First-principles data

crystal & symmetry & system & functional & resistivity at 300 K [μΩ cm] \\
\hline
tetragonal HfMoNiTi & P4mm & in the HfTiMoPd lattice & r2SCAN & 30.5 \\